Calculated properties

r²SCAN gives Na2MgGeTe4 in I-42m, tetragonal a formation energy from the elements of -0.7 eV/atom.